First-principles data

formula, theory, remark, enthalpy change of the reaction at 298 K [kJ/mol]
gas-phase reaction Ti(NHtBu)(OMe)3 → Ti(NH2)(OMe)3 + Me2C=CH2, CCSD(T)//PBE0-D3(BJ), not checked against measurements, 77.4